DFT results

At the PBE level, Mn substituting for Ti in TiPtSi [F-43m] (25% Mn) shows a calculated electronic gap between occupied and empty levels of 0.000 eV. According to PBE, a Mg atom occupying an In lattice site in hexagonal indium nitride (1-in-18 replacement) has a calculated electronic gap between occupied and empty levels of 0.000 eV.